Calculated properties

formula, space group, case, functional, remark, result
amorphous Al2O3 with 7.2 OH/nm², -, "reaction O-H* + MoO2Cl2 → O-MoO2Cl* + HCl at a full inhibitor layer of methanethiol (bound by MeSH + OH* → CH3S* + H2O; 4.5 per nm²), slab cell with a surface area of 1.11 nm²", rev-vdW-DF2//r2SCAN+rVV10, not checked against measurements; one patch of a glass that a learned potential made; the slab has a lower form, "apparent barrier (transition state vs. separated reactants) 0.44 eV; activation barrier from the adsorbed state 1.43 eV; final-state energy with products adsorbed, relative to reactants at infinite separation -0.29 eV; ΔE, separated reactants → separated products 0.01 eV"
H-covered Si(001)-2×1, -, "reaction SiH2(g) + H* → SiH3* (insertion in a surface bond) at a surface Si atom, 2.36 nm² cell", r2SCAN+rVV10, -, Si-Si internuclear distance across the new bond in the optimized product structure 2.34 Å; interatomic distance of the newly created Si-H bond in the reaction product 1.49 Å
"the aqueous cleavage of the Zn-O bond of Zn(OH)(H2O)2-OZn(OH)(H2O)2 (a cluster model of an oxide of In, Ga, Zn or Sn, such as IGZO or ITO) by HF with H3O⁺", -, "3 further explicit waters, etchant at 1 mol/L, its parts already together, a path on which the metal first binds the new group", ωB97M-V/SMD//B3LYP-D4, "this method missed its lab check; includes the metal's uptake of water; the metal may hold too few waters; forms with a further bridge, which can be much lower, were left out", "Gibbs free energy of the reactant complex relative to the separated reactants at 25 °C -99.7 kJ/mol; activation free energy from the separated reactants to the first transition state (Zn–F bond formation) at 25 °C -90.6 kJ/mol; ΔG(INT) relative to isolated reactants (bond unbroken, new metal-bound group other than H₂O, T = 25 °C) -98.2 kJ/mol; G_rel(TS2) at 25 °C (Zn–O bond rupture, isolated reactants = 0) -72.8 kJ/mol; free energy of the product complex with respect to the isolated reactants at 25 °C -86.5 kJ/mol"
a Si dangling bond (backed by two Si and one O) near the interface of HfO2/SiO2 on Si(001), -, "0.5 Å into the Si from interface 4, the lower (001) face of Si against SiO2, total charge +1, reaction: Si-F → bare Si + F in a nearby bond", HISS + transition-state theory with a kT/h prefactor, one path at one site in one model; not checked against measurements, log10 of the reverse rate per second (at 125 °C) -4.4; log10 of the reverse rate per second (at 400 °C) 2.9
amorphous InGaZnO_x (In/Ga/Zn molar ratio 5/1/6), -, "In atom (neighbours O at 2.13, 2.14, 2.14, 2.15 and 2.38 Å; nearest metal In at 3.06 Å; 2.05 Å from the defect) at an O vacancy (charge +1; the missing O was bonded to 2 In and 2 Zn; nearest metals In at 1.7 Å, In at 2.1 Å, Zn at 2.4 Å, Zn at 2.7 Å and Zn at 2.9 Å)", HSE06 on r2SCAN geometries, a learned potential made the glass; it may ionize in a larger cell; this form is never the stable one in HSE06, s-orbital spin population in the atom's PAW sphere 0.029 electrons; p contribution to the atom's net spin in its projector augmented-wave (PAW) sphere 0.022 electrons; atomic d spin population ρd within the PAW radius 0.011 electrons
amorphous InGaZnO4 of low density (5.24 g/cm³), -, "O atom (bonded to 2 In and 1 Ga; 2.40 Å from the defect) at interstitial H (charge -1; as H on metal; nearest metals Ga at 1.6 Å, Ga at 2.5 Å, In at 2.7 Å, Ga at 3.2 Å and Ga at 3.8 Å)", r2SCAN meta-GGA, "not checked against measurements; a learned potential made the glass; usually not the lowest form at this charge; without the cell's charged background, about 0.2 eV higher per unit of positive charge; with the core hole its sign may differ", "O 1s binding energy shift in the initial-state approximation, relative to the O mean in the pristine film -0.59 eV; O 1s binding energy shift in the initial-state approximation, relative to the same atom without the defect -0.09 eV"
OSG network (SiCOH) of composition Si22C22O33H66 with as many CH3 groups as silicon atoms, -, "reaction Si-CH3 + HF → Si-F + CH4 of one molecule with one Si-CH3 bond, at a typical Si–C linkage of 1.84 Å, target Si bonded to 3 O and 1 C, leaving C to 3 H and 1 Si, with Si–C–X angles of 110°, 111° and 113°", PBE0-D3(BJ) on r2SCAN+rVV10 geometries, the glass is a bond-switching model, "computed zone-center band gap of the bare supercell before adding the molecule 7.65 eV; computed Γ-point electronic gap of the cell in the initial state (molecule in place, not yet reacted) 7.67 eV; computed Γ-point band gap of the cell at the transition state 7.67 eV; computed Eg(Γ) of the product cell 7.63 eV"
a free-standing (001) film of 6 cation layers cut from polar orthorhombic (Pca21) ZrO2, -, "polar axis c, at -1.5% biaxial strain, with 1 × (OH⁻ added on the positive face and H⁺ added on the negative face) per 26 Å² cell", HSE06 on r2SCAN+rVV10 geometries, not checked against measurements; sensitive to the arrangement of H; the k-mesh can miss a band edge, "χ (bulk CBM, P⁺ surface) 1.96 eV; bulk-based EA of the negatively polarized surface 2.38 eV"
wurtzite AlN doped with 33.3% Gd on the cation sites, -, "(0001) film, +2% biaxial strain, one Al32Gd16N48 SQS", DFT-LDA, not checked against measurements, a-axis length 3.393 Å; cell length c 5.066 Å
Ta segregated at the Σ3 (111)[1-10] symmetric tilt grain boundary in fcc Cu, -, "substitutional at a Cu site 2.1 Å from the GB plane, one solute per 0.66 nm²", r2SCAN meta-GGA, this method missed its lab check, segregation energy ΔE_seg from a bulk Cu substitutional site (negative if bound) -0.01 eV
hydrated C2HO4⁻ ion in solution, -, "singlet, protonated at carboxyl O; ligand, in any protonation state: oxalate", B3LYP-D4/C-PCM with 12 explicit outer waters, -, mean number of solute–H···OH₂ hydrogen bonds to the outer waters 0.3; mean number of hydrogen bonds donated to the solute by outer-shell water molecules 4.7
monoclinic molybdenum tetraphosphide, C2/c, -, RPBE//rev-vdW-DF2, not checked against measurements, harmonic formation enthalpy at 298 K relative to solid Mo and black P -0.342 eV/atom